Task: estimate the r²SCAN result for a (110) slab of Ni₄AgAl₅ intermetallic (space group P4/mmm, #123) (4.1 Å film).
Answer: work function 4.77 eV

Task: estimate the r²SCAN+SOC result for a (0001) slab of MnIr₂Al₄ intermetallic (about 13 Å thick (on the ordered crystal's own axes), with Sn for the outermost Al).
Answer: work function 4.54 eV

Q: What does r²SCAN give for the (110) surface of TaNb4Mo5 (space group P4/mmm) (4.5 Å film)?
A: The work function is 4.44 eV.

Task: estimate the optB88-vdW result for a (100) slab of Au₃In₄Sb₂ (gold indium antimonide) (space group Immm, #71) (9.3 Å film).
Answer: work function 4.16 eV

Q: What does GGA-PBEsol give for the (110) surface of HfZrBi (space group I4mm) (10.6 Å film)?
A: The work function is 3.84 eV.

Q: What does GGA-PBEsol give for a (100) slab of WMo₂Al₈ intermetallic (space group C2/m, #12) (9.0 Å film)?
A: The work function is 4.15 eV.

Q: What does r²SCAN give for a (110) slab of CaMgY₂ intermetallic (about 8 Å thick (on the ordered crystal's own axes), with Ba for the outermost Ca)?
A: The work function is 2.59 eV.

Q: What does r²SCAN+SOC give for the (100) surface of Ti3Zn2Ga (space group Cmmm) (5.9 Å film)?
A: The work function is 3.98 eV.

Task: estimate the HSE06+D3(BJ) result for a two-dimensional crystal of Hf₂Ti₂Se₅Te₃ (space group Pm, #6) (2 layers).
Answer: work function 4.96 eV

Task: estimate the TASK result for the (10-10) surface of In2GaN3 (space group P-3m1) (5.5 Å film).
Answer: work function 5.09 eV

Task: estimate the HSE result for the (100) surface of Y2Ni2Ga (space group Immm) (8.3 Å film).
Answer: work function 3.51 eV

Q: What does GGA-PBEsol give for a (101) slab of Y₅CuGa₄ intermetallic (space group P4/mmm, #123) (13.7 Å film)?
A: The work function is 3.60 eV.